| Formula | Symmetry | System | Method | Remark | Result |
|---|---|---|---|---|---|
| asymmetric 40.5° grain boundary (5 -14 3)/(-5 -13 6) (Σ23) in CsCl-type IrAl | - | - | PBEsol | not checked against measurements | specific grain boundary energy 1.51 J/m² |
| the third transition state in the aqueous cleavage of the Si-Si bond of SiH(NH2)2-SiH3 (a cluster model of silicon-rich nitride) by OH⁻ | - | 3 further explicit waters, etchant at 1 mol/L, associative path; at this point: H transfer | B3LYP-D4/C-PCM | - | Si–Si distance to the leaving group 4.123 angstrom; magnitude of the unstable-mode frequency 1146 cm^-1 |
| gaseous GaHMe | - | name: hydrido(methyl)gallium | ωB97M-V//ωB97X-D3(BJ) | not checked against measurements | ionization energy without geometry relaxation 7.42 eV; first adiabatic ionization energy 6.38 eV; E(neutral) − E(anion) with both at the neutral equilibrium geometry 0.58 eV; EA_ad 1.03 eV; vertical electron detachment energy of the anion 1.35 eV |
| amorphous In-Ga-Zn oxide (In:Ga:Zn = 1:3:6) | - | O atom (bonded to 1 Ga and 3 Zn; 2.73 Å from the defect) at an O vacancy holding one H (charge -1; as H on metal; the missing O was bonded to 1 In, 2 Ga and 1 Zn; nearest metals Ga at 1.7 Å, Ga at 1.7 Å, Zn at 1.9 Å, In at 2.6 Å and Ga at 3.2 Å) | r2SCAN | such values missed their lab check; a learned potential made the glass; metals trap two of the electrons, and in HSE06 such forms are almost never as stable as charge +1 | ¹⁷O NMR quadrupolar coupling parameter C_Q -2.91 MHz; EFG asymmetry parameter η 0.79 |
| amorphous SiO₂ with 4.1 OH/nm² | - | reaction [C2H3O2]* + Ru(EtCp)2 → EtCp* + [C2H3O2]Ru(EtCp) (Ru(EtCp)2 = bis(ethylcyclopentadienyl)ruthenium) at a full inhibitor layer of acetic acid (bound by AcOH + OH* → C2H3O2* + H2O; 3.4 per nm²), less one molecule per cell,, A = 1.45 nm² per cell | r2SCAN+rVV10 | not checked against measurements; one patch of a glass that a learned potential made; the slab has a lower form | reaction energy from the separated reactants to the adsorbed products 1.49 eV; overall reaction energy, separated reactants to separated products 2.83 eV |
| one Cu atom on free-standing monolayer 1T-PtSe2 with one Se vacancy in the upper face | - | - | rev-vdW-DF2 on r2SCAN+rVV10 geometries | the same calculation in r2SCAN+rVV10 missed its lab check | maximum binding energy over all sites, relative to the free atom (positive = bound) 3.22 eV; most favorable site energy, adatom on the perfect sheet as reference -1.49 eV |
| SiHN(C(CH₃)(NCH(CH₃)₂))(CH(CH₃)₂)* → iPr-amd* + SiH* on the Si-terminated NiSi₂(111) surface | - | iPr-amd: N,N'-diisopropylacetamidinate | harmonic transition-state theory on RPBE//rev-vdW-DF2 | the saddle has no imaginary mode on a rigid slab; the saddle is mainly another motion than the bond's breaking | log10 of the forward rate coefficient in s⁻¹ at 200 °C 5.6; log10 of the forward rate coefficient in s⁻¹ at 300 °C 6.8; log10 of the forward rate coefficient in s⁻¹ at 400 °C 7.7; 300 °C reverse rate constant per site at unit coverages, log10(k/s⁻¹) 5.1 |
| amorphous In-Ga-Zn oxide (In:Ga:Zn = 2:1:1) | - | O atom (bonded to 1 In and 2 Ga; 3.16 Å from the defect) at an O vacancy (charge +2; the missing O was bonded to 1 In, 1 Ga and 2 Zn; nearest metals Zn at 1.9 Å, In at 2.4 Å, Zn at 2.8 Å, Ga at 2.8 Å and Ga at 3.6 Å) | r2SCAN | such values missed their lab check; a learned potential made the glass; includes a lasting rearrangement of the glass | ¹⁷O NMR quadrupolar coupling parameter C_Q 5.53 MHz; EFG asymmetry parameter η 0.42 |
| low-density a-InGaZnO₄ model with ρ = 4.75 g·cm⁻³ | - | 96 O atoms, undefected host, quenched structure no. 1 | LAK on r2SCAN geometries | such values missed their lab check; a learned potential made the glass | average magnitude of the ¹⁷O quadrupole coupling constant C_Q over all O atoms 3.96 MHz; mean oxygen-17 quadrupolar coupling magnitude C_Q for the 71 atoms with 3 metal nearest neighbours 4.41 MHz; mean oxygen-17 quadrupolar coupling magnitude C_Q for the 25 atoms with 4 metal nearest neighbours 2.67 MHz |
| ruthenium | #194 | stretched along [0001] with all other stress components relaxed to a constant 8 GPa hydrostatic pressure, stress and strain in excess of their hydrostatic values | r2SCAN | past the first instability in r2SCAN | ε_trans along [21̄1̄0] at ε_axial = +25% -4.1 % |
| adsorbate-free Si(100) with p(2×2) dimer buckling | - | GeH4 adsorbed, A = 1.18 nm² per cell | r2SCAN+rVV10 | - | d(H_ads–Si_surf), shortest 1.78 angstrom; maximum Ge-H bond strain in the molecule on adsorption 7 % |
| Ge-H bond cleavage in GeH(SiH₃)₂-H (SiGe cluster model) by aqueous HF | - | 1 M etchant, +3 explicit H2O, direct reaction, no adduct formed | ωB97M-V/SMD//B3LYP-D4 | this method missed its lab check; the change with temperature is unreliable; ωB97M-V's barriers for Ge and SiGe are far above those from measured etch rates | Gibbs free energy barrier at 80 °C (largest rise from the reactants or any preceding minimum) 156.3 kJ mol⁻¹; decadic logarithm of the Eyring–Polanyi rate per bond in s⁻¹ at 80 °C with etchant at 1 mol dm⁻³ -10.3 |